First-principles data

Crystal & Symmetry & Theory & Result \\
\hline
LuAuO₂ & R3̄m, no. 166 & DFT-r2SCAN & highest hole effective mass in any crystal direction 2.39 m_0; energy separation to the next band at the valence band maximum 0.84 eV; smallest vertical gap to the next band up among states near the conduction band edge 2.86 eV; smallest separation ΔE_min to the next band for near-edge hole states 0.74 eV; energy separation between the CBM and the opposite-spin conduction band edge 0.00 eV; energy separation between the VBM and the opposite-spin valence band edge 0.00 eV \\
BaRhIrAs₂ & I4̄m2, no. 119 & DFT-r2SCAN & volume 21 A^3/atom \\